{"compound": "Sr₂PdGe₂O₇", "space_group": "C2/c", "system": "compare: mixture", "method": "LDA against the same mixture", "LDA decomposition energy (compound minus competing-phase mixture) [meV per atom]": 35}
{"compound": "CaAl₂O₄", "space_group": "R3m", "method": "DFT (r2SCAN)", "net magnetic moment μ [Bohr magnetons per atom]": 0.00}
{"compound": "CoWCl5", "space_group": "C2/m", "method": "r2SCAN+U", "net magnetic moment μ [Bohr magnetons per atom]": 0.00}
{"compound": "Ti₃AlN", "space_group": "Cmcm", "method": "DFT (r2SCAN)", "bulk modulus B [GPa]": 156}
{"compound": "Ta₂O₃F₄", "space_group": "P2₁/m", "method": "r2SCAN+rVV10", "ρ [g/cm^3]": 7.04, "decomposition energy (negative if stable) [meV per atom]": 85, "cohesive energy of the solid [eV atom⁻¹]": 6.48}
{"compound": "LiZnH₂(BH₄)", "space_group": "Cc", "method": "DFT (PBE)", "formation energy per atom [eV atom⁻¹]": -0.13}
{"compound": "Al₂SiCN₂", "space_group": "P6₃mc", "method": "G0W0 from r2SCAN", "minimum direct gap from r²SCAN-based G₀W₀ [eV]": 5.72, "smallest vertical gap minus band gap by single-shot GW on r2SCAN orbitals [eV]": 0.63}
{"compound": "Ca₂CoZr₂O₇", "space_group": "C2/c", "method": "r2SCAN+U", "computed bandgap energy [eV]": 2.60}
{"compound": "CuNbN2", "space_group": "R-3m", "method": "r2SCAN+rVV10", "ρ [g/cm^3]": 6.23, "decomposition energy (negative if stable) [meV per atom]": 149, "cohesive energy of the solid [eV atom⁻¹]": 5.74}
{"compound": "Ba₂MnSbO₆", "space_group": "Fm3̄m", "method": "DFT (PBE)", "net magnetic moment μ [Bohr magnetons per atom]": 0.00}
{"compound": "Zr₂Fe", "space_group": "I4/mcm", "method": "DFT (PBE)", "net magnetic moment μ [Bohr magnetons per atom]": 0.00}
{"compound": "Ag₂Se", "space_group": "Cmce", "measured": "Ag2Se (β, orthorhombic, P212121): band gap = 0.15 eV (bulk)", "method": "hybrid DFT (HSE06)", "computed bandgap energy [eV]": 0.00}
{"compound": "Cs₂MgMnF₆", "space_group": "P6̄m2", "method": "r2SCAN+U", "largest site-resolved magnetic moment [μB]": 4.28, "J_s [T]": 0.00, "magnetic energy difference ΔE = E_other − E_FM (lowest-energy other order) [meV per magnetic atom]": -2}
{"compound": "CoF3", "space_group": "Immm", "measured": "CoF3 (hexagonal, R-3c): density = 3.88 g/cm³", "method": "r2SCAN+U", "ρ [g/cm^3]": 3.82}
{"compound": "SiB₄N₅", "space_group": "Imm2", "method": "DFT (PBE)", "formation energy per atom [eV atom⁻¹]": -1.11}
{"compound": "Hf₄Os₃Ir₂Sb₄", "space_group": "P4̄3m", "method": "DFT (PBE)", "net magnetic moment μ [Bohr magnetons per atom]": 0.00}
{"compound": "2H-GdI₂", "method": "r2SCAN+rVV10", "cell volume per atom [Å3/atom]": 36.5}
{"compound": "MnFeCoAs", "space_group": "F4̄3m", "method": "DFT (PBE)", "net magnetic moment μ [Bohr magnetons per atom]": 1.25}
{"compound": "BaFeSi₂O₆", "space_group": "P4/m", "method": "r2SCAN+U", "cell volume per atom [Å3/atom]": 14.7}
{"compound": "BaMg2V2O8", "space_group": "R-3", "method": "r2SCAN+rVV10", "net magnetic moment μ [Bohr magnetons per atom]": 0.00}
{"compound": "Mo₃Co₃As₂P", "space_group": "P6̄2m", "method": "DFT (PBE)", "formation energy per atom [eV atom⁻¹]": -0.32}
{"compound": "Th₂Pd₂In", "space_group": "P4/mbm", "method": "DFT (r2SCAN)", "formation energy per atom [eV atom⁻¹]": -0.84}
{"compound": "Hf₅Ga₃", "space_group": "P6₃/mcm", "method": "DFT (PBE)", "net magnetic moment μ [Bohr magnetons per atom]": 0.00}
{"compound": "Ba₂Sr(PO₄)₂", "space_group": "R3m", "method": "hybrid DFT (HSE06)", "computed E_g^dir [eV]": 7.33}